First-principles data

r2SCAN gives Bi incorporated on the N sublattice in Nb4N3 (I4/mmm) (most stable of the symmetry-inequivalent sites) (remark: not checked against measurements) a Bi impurity formation energy, referenced to bulk Bi and N2 of 11.20 eV.
r2SCAN on r2SCAN+rVV10 geometries gives an O atom (in C9H17N2O3Ti; bonded to O and C; accepting an H bond from O) of the adsorbed product of the step O-Ti(C5H5)(NMe2)2* + O3 → O-Ti(NMe2)2(C5H5O3)* (earlier: TiCp(NMe2)3 binds at O-H and loses NMe2 as HNMe2) on α-cristobalite SiO2 (101) with silanol number αOH = 4.9 nm⁻² (single silanols) (0.61 nm⁻² coverage) (remark: the product may have lower forms) an atoms-in-molecules (AIM) charge on O in the ground state of -0.57 e.
PBEsol (partly with r2SCAN force constants) + T-matrix and Boltzmann transport gives interstitial Cu in zinc-blende GaSb (F-43m) (charge +1, no free-carrier scattering, 1e20 defects/cm³) (remark: the same calculation in r2SCAN missed its lab check on dopants that give free carriers; the defect's scattering is probably a little low; the host's gap nearly or wholly closes in this functional) a lattice thermal conductivity reduction at 300 K of 37 % and an additional thermal resistivity at 300 K of 20 m K/kW.
r2SCAN gives an O atom (bonded to 1 In, 1 Ga and 2 Zn; 3.80 Å from the defect) at an O vacancy with one H 2.9 Å away (charge -1; as H on metal; the missing O was bonded to 1 Ga and 2 Zn; the metals nearest to the vacant site are Ga at 1.5 Å, Zn at 1.7 Å, Zn at 1.8 Å, Zn at 2.7 Å and Ga at 3.3 Å) in a-In–Ga–Zn–O with cation ratio In:Ga:Zn = 1:3:6 (remark: such values missed their lab check; a learned potential made the glass; metals trap two of the electrons, and in HSE06 such forms are almost never as stable as charge +1; the sign means little, as η is near 1) a ¹⁷O QCC (C_Q) of 2.83 MHz and a quadrupolar asymmetry of 0.95.